Computed values

cubic intermetallic Fe₁₂NiPd₃ [#221]
functional: HSE06
total magnetic moment per atom: 2.5 μB/atom

monoclinic barium vanadium oxide (BaVO₃) [#11]
functional: r²SCAN
elastic Debye temperature θD: 345.2 K

orthorhombic Sn₄NiCuZrHf [#25]
functional: GGA-PBEsol
calculated electronic band gap: 0.0 eV

TaRhAuZn [I-4m2]
functional: OFR2
remark: doubtful: it includes the strain energy of another functional's geometry
heat of formation: -0.2 eV per atom